## Cu$_{4}$Hg$_{2}$SiGeS$_{4}$Se$_{4}$ in P1, triclinic
HSE results
remark: doubtful: it includes the strain energy of another functional's geometry
enthalpy of mixing ΔH$_{mix}$ from the C2 end members Cu$_{2}$HgGeS$_{2}$Se$_{2}$ and Cu$_{2}$HgSiS$_{2}$Se$_{2}$: 0.899 meV atom⁻¹